DFT results

Within DFT-r2SCAN, triclinic Sb₂AsO₈P (No. 2) is found to have a hole effective mass in the heaviest direction of 3.64 m_e, a splitting between the top two valence bands at the VBM of 0.03 eV, a minimum interband spacing to the next-higher band over near-edge electron states of 0.05 eV, a mean effective mass m* of the heavier charge carrier of 1.84 m_e and a mean effective mass ratio max(me*, mh*)/min(me*, mh*) of 1.60.
Within HSE06+D3, SiSbH (Cmc21) is found to have a computed VBM–CBM gap of 1.8 eV.
Within DFT-r2SCAN, orthorhombic ZnLiSbO₄ (No. 74) is found to have a density ρ of 5.58 g/cm^3, a decomposition energy ΔEd (compound minus competing phases) of 33 meV per atom and a crystal binding energy relative to isolated atoms of 4.18 eV atom⁻¹.
Within DFT-HSE06, Ag2BaSiSe4 (I222) is found to have a computed VBM–CBM gap of 1.3 eV. In experiments on Ag2BaSiSe4 (tetragonal, I-42m), the band gap is 1.83 eV.
Within DFT-r2SCAN, orthorhombic NiSrGe (No. 62) is found to have a net magnetic moment μ of 0.0 μB/atom.
rhombohedral BaPoO₃ (No. 161) was studied in r²SCAN+rVV10, where its density ρ equals 7.65 g/cm^3, its decomposition energy ΔEd (compound minus competing phases) equals -53 meV per atom and its crystal binding energy relative to isolated atoms equals 4.68 eV atom⁻¹.
Within DFT-r2SCAN, tetragonal Hf₂GaAsTe₂ (No. 115) is found to have a minimum over directions of the r2SCAN phonon-limited resistivity ρ at 300 K of 51.46 uOhm cm, a r2SCAN electrical resistivity anisotropy ratio (max/min) of 2.39, a ρph(77 K) from Ziman's formula with r2SCAN of 10.74 uOhm cm, a temperature coefficient of the phonon-limited resistivity at 300 K in r2SCAN of 0.356 % per K, an electron transport lifetime τtr at 300 K (Drude model, r2SCAN) of 34.0 fs and a Drude plasma frequency calculated with r2SCAN of 1.50 eV.
Within r²SCAN+rVV10, cubic arsenic pentasulfide (No. 217) (spin polarization neglected) is found to have a density ρ of 1.97 g/cm^3 and a crystal binding energy relative to isolated atoms of 2.90 eV atom⁻¹.
Within DFT-r2SCAN, rhombohedral Co₃Ti₂Si (No. 166) is found to have a net magnetic moment μ of 0.0 μB/atom.
cubic perovskite BaNbO3 (Pm-3m) was studied in r²SCAN with the coupling to phonons, where its γ (r2SCAN) equals 3.53 mJ/(mol K²).
Within an independent-particle absorption spectrum (r²SCAN, shifted to HSE06's gap), monoclinic Sb₄O₅Br₂ (No. 14) is found to have a Δn at 589 nm of 0.136, a n(589 nm) of 2.31 and a computed absorption onset relative to the band gap of 0.52 eV.
monoclinic Ta₂BiYO₈ (No. 3) was studied in r²SCAN+rVV10, where its net magnetic moment μ equals 0.0 μB/atom.